First-principles data

With PBE, we obtain for BaSr2Sn3O9 in Cmmm an electron effective mass m* of 0.16 mₑ.

With PBE+U, we obtain for FeBF5 in P4/n a unit-cell edge length a of 6.630 Å and a unit-cell parameter c of 3.960 Å.

Calculations on Al2SeS in P-6m2 (P-6m2 chemical order, 0% hetero-pairs) with r2SCAN+D3(BJ) yield an atomic volume of 23.2 Å3/atom.

Calculations on InGa6Sb7 in R3m with PET-OMat-S (machine-learned potential) yield an atomic volume of 30.9 Å3/atom.